Calculated properties

r2SCAN on HSE06 geometries predicts that the magnesium-oxygen pair (MgSi–ON) in β-Si3N4 [P63/m] (charge +1, spin 1, on the N site with 3 Si at a mean 1.74 Å, about C1 symmetry, nucleus: N with 3 Si at 1.74 to 1.77 Å, 2.84 Å from the atom with the most spin) has an e²Qq/h (¹⁴N) of -1.23 MHz and a N↑ − N↓ in the atom's Voronoi cell of 0.112 electrons.
r2SCAN on r2SCAN+rVV10 geometries gives a surface Zn atom (bonded to 3 O, and to N of the adsorbate; 1.6 Å below the adsorbate-free surface's top heavy atom) beside reacted Ti(NMe2)4 (split into C6H18N3Ti (on O and Zn) and C2H6N (on Ga)) on InGaZnO4 (amorphous, bare surface) (θ = 0.86 nm⁻²) (remark: one small patch, and a learned potential made the glass; other products may be lower) a Bader atomic charge q(Zn) in the electronic ground state of 1.27 e and a q_Bader(Zn) with the core hole (hole charge included) of 1.85 e.
r2SCAN+rVV10 gives one H2 molecule in hydrogenated a-SiCN containing 39 atom % H (Si36N22C28H54 supercell) (at the bottleneck of one cell, ring of 13 Si, 10 C and 3 N atoms, centered 1.99 Å from the nearest atom of the unperturbed glass, shortest contact H–H 2.13 Å) (remark: the glass is a bond-switching model) a jump length across the barrier of 5.4 Å, a max net atomic shift over the hop (glass atoms only) of 0.1 Å, a ΔE‡ for that one hop from the shallower to the deeper site (coarser settings) of 0.31 eV and an activation energy for that single hop out of the deeper well (coarser computational settings) of 0.32 eV.
ωB97X-D3(BJ) predicts that the gas-phase oxygen transfer Ru(tmm)(CO)2 + N2O → RuO(tmm)(CO)2 + N2 (tmm: trimethylenemethane) has an entropy of activation at 298 K and 1 bar relative to the separated reactants on the triplet path of -134.6 J/(mol K) and a zero-point correction to the triplet barrier height measured from the separated reactants of -7.1 kJ/mol.
r2SCAN predicts that a Zn atom (bonded to 4 O; 3.97 Å from the defect) at an O vacancy (charge 0; the missing O was bonded to 1 In, 1 Ga and 1 Zn; nearest metals Ga at 1.6 Å, Zn at 1.6 Å, In at 2.0 Å, In at 3.5 Å and Ga at 3.6 Å) in amorphous In-Ga-Zn oxide (In:Ga:Zn = 2:1:2) (remark: such values missed their lab check; a learned potential made the glass) has a ⁶⁷Zn C_Q of 15.2 MHz and an EFG asymmetry parameter η of 0.57.
LAK on r2SCAN geometries predicts that Ga-substituted Si3Ge (P-4m2, 6.25% of Ge atoms replaced, dopant density 7.5×10²⁰ cm⁻³) (non-SOC calculation, ordered alloy host at its undoped r2SCAN lattice constants, periodic neutral impurity array) (remark: the same calculation in HSE06 missed its lab check) has a theoretical energy gap change due to doping, between the band edges of host character of -0.043 eV.
PBEsol ΔSCF on r2SCAN+rVV10 geometries gives a C atom (bonded to 3 H and C; C-C 1.53 Å; the 2nd highest in binding energy of 3 such; one of 3 alike) of gaseous N,N'-di-tert-butylacetamidine (HtBu-amd) (free gas-phase molecule) a C 1s binding energy (referenced to the vacuum level, calibrated to one measured line) of 289.95 eV and a shift in C 1s core ionisation energy relative to carbon attached to 4 H in CH4 gas of -0.89 eV.
LAK on r2SCAN geometries gives bismuth-doped SiGe (F-43m) with a dopant concentration of 7.3×10²⁰ atoms/cm³ (3.12% of the germanium replaced) (non-SOC calculation, ordered alloy host at its undoped r2SCAN lattice constants, periodic neutral impurity array) (remark: the same calculation in HSE06 missed its lab check) an optical effective mass of the undoped host in the rigid-band approximation at the same electron concentration of 0.376 mₑ and a bare plasma frequency ωp of the pristine host under rigid-band n-type doping to the same carrier density of 1.64 eV.
scalar-relativistic r2SCAN predicts that an isolated neutral Sc–Xe atom pair (lowest electronic state found, positive when Xe carries the partial positive charge) has a net electric dipole at a pair distance of 1.2 Å of 1.49 D, a net electric dipole at a pair distance of 1.3 Å of -0.08 D, a net electric dipole at a pair distance of 1.4 Å of -1.24 D, a net electric dipole at a pair distance of 1.5 Å of -1.40 D, a net electric dipole at a pair distance of 1.6 Å of -0.92 D and a net electric dipole at a pair distance of 1.8 Å of 0.32 D.
CCSD(T)//ωB97X-D3(BJ) predicts that the gas-phase dissociative electron attachment e⁻ + BH(CO) → B(CO) + H⁻ (remark: not checked against measurements) has a 0 K thermochemical limit for the reaction of 3.63 eV.
TASK on r2SCAN geometries predicts that β-Ga2O3 (space group C2/m) doped with 9.5×10²⁰ cm⁻³ Cl substituting for 1.67% of the O (periodic array of neutral dopants, site beside 3 Ga (1 of them tetrahedral), at the undoped r2SCAN lattice, no spin-orbit coupling) (remark: the same calculation in HSE06 missed its lab check) has an EF relative to the VB edge of 4.995 eV, an increase in the optical gap ΔEg,opt of 0.948 eV, a m*_opt (electrons) of 0.442 mₑ and an unscreened plasma frequency of 1.72 eV.
harmonic transition-state theory on r2SCAN+rVV10//rev-vdW-DF2 predicts that the elementary step SiHCl3* + * → SiCl3* + H* on Mo3Si(110) with Si termination (remark: the same calculation in rev-vdW-DF2 missed its lab check on barriers; the saddle is mainly another motion than the bond's breaking) has a log10 of the forward rate constant in s⁻¹ at 200 °C of 12.2, a log10 of the forward rate constant in s⁻¹ at 300 °C of 12.2, a log10 of the forward rate constant in s⁻¹ at 400 °C of 12.2, a base-10 logarithm of the per-site reverse rate constant in s⁻¹ at 300 °C and unit coverages of 5.6 and a log₁₀ of the surface reaction probability per collision from the gas phase at 300 °C of -0.1.
HSE06 ΔSCF on r2SCAN+rVV10 geometries predicts that a surface O atom (bonded to 3 Hf; 3.4 Å below the surface's top heavy atom; one of 6 alike) of amorphous HfO2 with 6.7 OH per nm² (remark: its lab check passed, but had no case like this; one small patch, and a learned potential made the glass) has an O 1s binding energy (referenced to the vacuum level, calibrated to one measured line) of 534.42 eV and an O 1s BE shift from the substrate signal of 0.07 eV.
HSE06 ΔSCF on r2SCAN+rVV10 geometries gives a C atom (in C8H11O2Si; bonded to 2 C and Si) of reacted SiPh(OMe)3 (split into C8H11O2Si (on O) and CH3O (on Si)) on dehydrated amorphous SiO2 with strained, exposed Si sites and 1.4 free OH/nm² (θ = 0.69 nm⁻²) (remark: its lab check passed, but had no case like this; one small patch, and a learned potential made the glass; the surface is metastable, as it has a lower form; other products may be lower) an EB(C 1s) (adsorbate-free surface E_vac = 0, calibrated to one experimental line) of 289.12 eV.
r2SCAN+rVV10 gives tetragonal (P42/nmc) HfO2 with La on 3.12% of the cation sites, Al on 3.12% of the cation sites and compensating vacancies on 1.56% of the O sites (stress-free, one quasi-random Hf30LaAlO63 cell) (remark: the tetragonal cell is distorted, and is tetragonal only on average) a density of 10.259 g/cm³ and an effective infrared-active mode frequency of 262 cm-1.
PBEsol on rescaled r2SCAN geometries gives one fluorine atom introduced into the amorphous Ta36Si14N50 structure (in one cell, at the most stable site, with nearby atoms Ta 2.05, Ta 2.19, N 2.42 Å away, without zero-point energy) (remark: not checked against measurements; a learned potential made the glass) a solution energy per atom at the most stable site relative to F2 gas of -3.80 eV.
HSE06 (relaxed in HSE06) + transition-state theory with r2SCAN prefactors predicts that O vacancy in amorphous Ga–Zn–O with a cation ratio Ga:Zn of 1:5 (realization no. 6 of the 150-atom cell) (remark: a learned potential made the glass; not checked against measurements; corrected for the glass's own relaxation) has a log D (base 10, D in cm²/s) for the +2 charge state at 100 °C of -18.6, a log D (base 10, D in cm²/s) for the +2 charge state at 200 °C of -15.0, a log D (base 10, D in cm²/s) for the +2 charge state at 300 °C of -12.6 and a log D (base 10, D in cm²/s) for the +2 charge state at 400 °C of -11.0.
r2SCAN with half a core hole predicts that an O atom (neighbours Zn at 1.88 Å (which has 3 O), Ga at 1.97 Å (4 O), Zn at 2.04 Å (4 O), Zn at 2.07 Å (4 O); 2.38 Å from the defect) at an O vacancy (charge +2; the missing O was bonded to 1 Ga and 3 Zn; nearest metals Ga at 2.1 Å, Zn at 2.4 Å, Zn at 2.4 Å, Zn at 2.6 Å and Zn at 2.9 Å) in amorphous phase of In-Ga-Zn-O with 1:3:6 cation stoichiometry (1 eV smearing, energy calibration from the experimental ZnO peak position) (remark: such values missed their lab check; a learned potential made the glass; includes a lasting rearrangement of the glass) has an O K-edge absorption onset at a cross section of 0.25 Mb of 532.44 eV, a normalized first moment of the O K-edge XAS spectrum over 528–548 eV of 538.73 eV, an O K-edge XAS peak position (1st of 2 peaks) of 534.4 eV and an energy of the 2nd of 2 maxima in the oxygen K-edge X-ray absorption spectrum of 537.5 eV.
HSE06 (relaxed in HSE06) predicts that interstitial H in amorphous In-Ga-Zn oxide (In:Ga:Zn = 2:3:1) (mean over sites, Fermi level at the conduction band minimum, against ½H2) (remark: a learned potential made the glass; not checked against measurements; some of its traps are shallow in r2SCAN, and may ionise in a larger cell) has a formation energy at charge -1 of 0.56 eV.
PBEsol ΔSCF on r2SCAN+rVV10 geometries predicts that a C atom (in C6H5S; bonded to H and 2 C, and to 2 Mo of the surface) of reacted PhSH (split into C6H5S (on Mo) and H (on Mo)) on clean Mo(110) surface (θ = 0.89 nm⁻²) (remark: not checked against measurements; other products may be lower) has a core-level C 1s binding-energy shift (relative to C bonded to H and 2 C in gaseous PhSH, 1.39 and 1.39 Å from its heavy neighbours, after adding the adsorbate-free surface's work function) of -0.77 eV.
rev-vdW-DF2 predicts that CH3CH2C(O)CHCCC* + O* → CH3CHC(O)CHCCC* + OH* on Ir(211) (remark: not checked against measurements) has a reaction energy relative to isolated adsorbed species, without coadsorbate interactions of -0.17 eV.
vdW-DF2 predicts that thiophene adsorbed on bare NiAl(110) (coverage 1.08 × 10¹⁴ cm⁻², molecular state) (remark: the same calculation in r2SCAN+rVV10 missed its lab check) has a binding energy to the surface (negative if bound) of 0.44 eV.
harmonic transition-state theory on optB88-vdW//rev-vdW-DF2 gives *CH3C(C)O → *CH3CC + *O over Cu(111) (remark: the same calculation in rev-vdW-DF2 missed its lab check on barriers) a log10 of the forward rate constant in s⁻¹ at 200 °C of 1.0, a log10 of the forward rate constant in s⁻¹ at 300 °C of 3.0, a log10 of the forward rate constant in s⁻¹ at 400 °C of 4.5 and a base-10 logarithm of the per-site reverse rate constant in s⁻¹ at 300 °C and unit coverages of 4.4.
r2SCAN ΔSCF on r2SCAN+rVV10 geometries predicts that a Ge atom (in GeH3; bonded to 3 H, and to 3 Ru of the surface) of reacted GeH4 (split into GeH3 (on Ru) and H (on Ru)) on O(2×2)/Ru(0001) surface with hcp-site O at 1/4 ML coverage (θ = 0.99 nm⁻²) (remark: not checked against measurements; a 3p hole stands in for the 3d one; other products may be lower) has a Ge 3d5/2 BE shift from Ge with 4 bonded H neighbors in GeH4 vapor (WF of the adsorbate-free surface added) of -2.44 eV, an initial-state contribution to ΔCEBE(Ge 3d5/2) w.r.t. Ge bonded to 4 H in an isolated GeH4 molecule, with the work function φ of the adsorbate-free slab added of 0.99 eV and a final-state (FS) term of the Ge 3d5/2 CLS (ref. Ge bound to 4 H in GeH4 gas, adsorbate-free surface WF added) of -3.43 eV.